DFT results

1. single Bi atom on S-deficient freestanding monolayer 1T-SnS<sub>2</sub>, with a closest pair of S atoms removed from the top and bottom surfaces: rev-vdW-DF2 on r²SCAN+rVV10 geometries (remark: not checked against measurements) barrier to pass through the sheet from where it lands 1.90 eV, barrier to pass through the sheet from its deepest site 1.91 eV
2. one bismuth atom on free-standing graphene with a double vacancy whose 4 edge atoms are replaced by nitrogen: r²SCAN+rVV10 (remark: not checked against measurements) barrier to pass through the sheet from where it lands 3.86 eV
3. one Mn atom on free-standing pristine hexagonal bilayer SiO2: r²SCAN+rVV10 (remark: not checked against measurements) barrier to pass through the sheet from where it lands 0.92 eV
4. one Li atom on free-standing monolayer 1H-WS2 with two S vacancies, one in each face and as close as they can be: HSE06+rVV10 on r²SCAN+rVV10 geometries (remark: not checked against measurements; the path crosses beside the opening) barrier to pass through the sheet from where it lands 5.10 eV
5. one iridium atom on an unsupported hexagonal BN monolayer with a 21.8° tilt boundary of five- and seven-membered rings, with N-N bonds: rev-vdW-DF2 on r²SCAN+rVV10 geometries (remark: not checked against measurements; a trap on the path costs more to leave; from below, a trap on the path costs more to leave; the highest hop lies on one face, not in the crossing) barrier to pass through the sheet from where it lands (from above) 0.89 eV, barrier to pass through the sheet from where it lands (from below) 1.22 eV
6. free-standing monolayer 1H-MoS<sub>2</sub> with a 21.8°, S-S-bonded 5-7 tilt boundary and one adsorbed V atom: rev-vdW-DF2 on r²SCAN+rVV10 geometries (remark: not checked against measurements; a trap on the path costs more to leave; leaving the opening costs more; this method shows no barrier at that structure) barrier to pass through the sheet from where it lands -0.05 eV
7. one rhodium atom on an unsupported, defect-free monolayer of InSe: HSE06+rVV10 on r²SCAN+rVV10 geometries (remark: not checked against measurements; a trap on the path costs more to leave) barrier to pass through the sheet from where it lands 0.38 eV
8. individual Ag atom on a free-standing 1H-WS<sub>2</sub> membrane with a defect cut from its upper face by removing one W and three S atoms bonded to it: RPBE on r²SCAN+rVV10 geometries (remark: not checked against measurements; leaving the opening costs more) barrier to pass through the sheet from where it lands (from above) 0.50 eV, barrier to pass through the sheet from where it lands (from below) 0.46 eV
9. isolated Fe atom on suspended pristine bilayer SiO<sub>2</sub> (hexagonal): rev-vdW-DF2 on r²SCAN+rVV10 geometries (remark: not checked against measurements) barrier to pass through the sheet from where it lands 0.45 eV
10. one Sb adatom on free-standing 1L 1H-MoS<sub>2</sub> with one substitutional Re (Re_Mo): r²SCAN+rVV10 (remark: not checked against measurements; a trap on the path costs more to leave) barrier to pass through the sheet from where it lands 5.72 eV
11. single Ru atom on suspended 1H-MoS<sub>2</sub> monolayer with three S-column vacancies surrounding a single ring: rev-vdW-DF2 on r²SCAN+rVV10 geometries (remark: not checked against measurements; assumes that the spin changes freely; leaving the opening costs more) barrier to pass through the sheet from where it lands 0.93 eV
12. one tantalum atom on an unsupported hexagonal BN monolayer with a 21.8° tilt boundary of five- and seven-membered rings, with B-B bonds: r²SCAN+rVV10 (remark: not checked against measurements) barrier to pass through the sheet from where it lands (from above) 2.06 eV, barrier to pass through the sheet from where it lands (from below) 2.06 eV
13. lone Hf atom on a substrate-free pristine 1T-ZrS<sub>2</sub> single layer: rev-vdW-DF2 on r²SCAN+rVV10 geometries (remark: not checked against measurements) barrier to pass through the sheet from where it lands 2.01 eV
14. one chlorine atom on suspended graphene containing a single carbon vacancy: HSE06-D3(BJ) on r²SCAN+rVV10 geometries (remark: r2SCAN+rVV10 missed the one such barrier measured; the atom probably desorbs more easily than it passes; partly strain, at r2SCAN+rVV10's lattice constant) barrier to pass through the sheet from where it lands 3.92 eV
15. one W atom on a free-standing trigonal-prismatic (1H) MoS<sub>2</sub> monolayer with two adjacent S top-bottom pairs missing: HSE06+rVV10 on r²SCAN+rVV10 geometries (remark: not checked against measurements; leaving the opening costs more) barrier to pass through the sheet from where it lands 1.67 eV, barrier to pass through the sheet from its deepest site 2.03 eV
16. single Au atom on S-deficient freestanding monolayer 1T-TiS<sub>2</sub>, with a closest pair of S atoms removed from the top and bottom surfaces: rev-vdW-DF2 on r²SCAN+rVV10 geometries (remark: not checked against measurements; the empty opening is metastable; leaving the opening costs more) barrier to pass through the sheet from where it lands 1.29 eV
17. one Cr atom on a freestanding ML h-BN membrane with a single N-site vacancy (V_N): RPBE on r²SCAN+rVV10 geometries (remark: not checked against measurements) barrier to pass through the sheet from where it lands (from above) 2.66 eV, barrier to pass through the sheet from where it lands (from below) 2.66 eV
18. isolated In atom on defective free-standing ML 1T-HfS<sub>2</sub> (one V_S, upper S sublayer): r²SCAN+rVV10 (remark: not checked against measurements) barrier to pass through the sheet from where it lands (from above) 3.88 eV, barrier to pass through the sheet from where it lands (from below) 3.44 eV
19. one Co atom on a free-standing trigonal-prismatic (1H) WS<sub>2</sub> monolayer with two adjacent S top-bottom pairs missing: rev-vdW-DF2 on r²SCAN+rVV10 geometries (remark: not checked against measurements; assumes that the spin changes freely) barrier to pass through the sheet from where it lands 1.36 eV
20. one K atom on a freestanding ML h-BN membrane with a single N-site vacancy (V_N): RPBE on r²SCAN+rVV10 geometries (remark: not checked against measurements) barrier to pass through the sheet from where it lands (from above) 7.67 eV, barrier to pass through the sheet from where it lands (from below) 7.67 eV
21. free-standing monolayer 1H-MoS<sub>2</sub> with a 21.8°, Mo-Mo-bonded 5-7 tilt boundary and one adsorbed Zn atom: rev-vdW-DF2 on r²SCAN+rVV10 geometries (remark: not checked against measurements; leaving the opening costs more) barrier to pass through the sheet from where it lands 0.79 eV
22. one Au atom on free-standing monolayer 1H-MoS2 with one S vacancy in the upper face, at 4% biaxial tension: RPBE on r²SCAN+rVV10 geometries (remark: not checked against measurements; from below, a trap on the path costs more to leave) barrier to pass through the sheet from where it lands (from above) 4.39 eV, barrier to pass through the sheet from where it lands (from below) 2.64 eV
23. single Co atom on a pristine graphene monolayer without a substrate: r²SCAN+rVV10 (remark: not checked against measurements; assumes that the spin changes freely) barrier to pass through the sheet from where it lands 7.87 eV
24. one Re atom on free-standing graphene with a Stone-Wales defect: HSE06+rVV10 on r²SCAN+rVV10 geometries (remark: not checked against measurements) barrier to pass through the sheet from where it lands 3.25 eV